First-principles data

defect chalcopyrite mercury thiogallate | r2SCAN meta-GGA | a 5.586 Å | cell length c 10.26 Å | crystal density 4.857 g/cm^3 | mean nearest-neighbor separation 2.327 Å; vs experiment: a = 5.507, c = 10.23 Å (tetragonal), density 5 g/cm³ (defect chalcopyrite)
chalcopyrite zinc germanium arsenide, at 0.5 GPa | HSE06 hybrid DFT | a 5.681 Å | cell length c 11.18 Å | crystal density 5.297 g/cm^3 | mean nearest-neighbor separation 2.441 Å | shortest Zn–neighbor distance in the first coordination shell 2.460 Å | distance from zinc to the furthest atom in its first coordination sphere 2.460 Å; vs experiment: ZnGeAs2 (chalcopyrite, I-42d) at ambient pressure: a = 5.672, c = 11.153 Å (298 K), density 5.32 g/cm³